The recoil ejection of SiH from the surface of initially bare Si(100), with buckled dimers (p(2×2)), then modified (added H: 1.7 per nm²) (kick along the outward normal to the group SiH as a whole, which has 3 Si-Si bonds to the surface and whose Si lies 1.38 Å below the highest atom, 1.18 nm² cell at 0 K) was studied in DFT (r2SCAN) (remark: Bader's method divides the host's own bonds unreliably), where its q$_{Bader}$ of the kicked Si (before the kick) equals 0.74 e and its mean partial charge from Bader analysis on the silicon attached to it before momentum transfer equals 0.17 e.